DFT results

According to r²SCAN, Rb2Co2NiS4 (space group Fmmm) has a lattice parameter a of 5.770 angstrom, a lattice parameter b of 9.896 angstrom, a unit-cell parameter c of 14.02 angstrom, a density of 3.949 g cm⁻³, an avg. NN distance rNN of 2.468 angstrom and a smallest interatomic separation of 2.200 angstrom.
According to HSE06, TaW2Mo (space group Immm) has a DOS near EF (about ±0.2 eV) of 0.322 states/eV per atom and a mean carrier speed at the Fermi energy of 8.646 10⁵ m/s.
According to SevenNet-l3i5 (machine-learned potential), Ca₂CuAl₃ intermetallic (space group No. 194) has a minimum optical phonon frequency ω_min at the Γ point (imaginary modes negative) of 85.10 cm^-1.
According to r²SCAN, an As dopant on a Co site in cobalt aluminum silicide Co₂AlSi₂ (space group No. 164) (with 16.7% arsenic) has a DOS near EF (about ±0.4 eV) of 0.324 states/eV per atom.
According to HSE06, ordered Cu₃In₀.₅Ga₀.₅ (space group No. 187) has a DOS near EF (about ±0.4 eV) of 0.249 states/eV per atom.
According to r²SCAN, a neutral vacant N site (site 3 of 3) in tungsten molybdenum nitride WMo₅N₃ (space group No. 156) (36 atoms per supercell) has a DOS near EF (about ±0.4 eV) of 0.600 states/eV per atom.
At the PBEsol level, Bi substituting for Si in Cu2ZnSiSe4 (space group Pmn21) (1 in 4) shows an energy of substitution of 1.49 eV.
At the PET-OMat-S (machine-learned potential) level, the (110) facet of Ti₄FeRh intermetallic (space group No. 123) (8.5 Å thick film) shows a surface energy per unit area of 1.84 J/m^2.
At the r²SCAN level, the (100) facet of potassium indium bromide K₃InBr₄ (space group No. 139) (6.5 Å thick film) shows a VBM depth below vacuum of 4.83 eV.
At the r2SCAN+rVV10 level, a neutral B interstitial in CaMn2NAs (space group Cmcm) (30-atom cell) shows a net spin magnetization integrated over the cell of 1 μ_B and a largest local spin magnetic moment μ_spin of 3.321 μ_B.
According to HSEsol, Na substituting for Mo in Mo3Al2C (space group P4132) (1 in 12) has a DOS near EF (about ±0.4 eV) of 0.357 states/eV per atom.
At the HSE06 level, a Ca dopant on an Y site in ThSi2-type Si₂Y (space group No. 141) (1/10 substitution) (remark: doubtful: it includes the strain energy of another functional's geometry) shows an energy of substitution of 0.86 eV.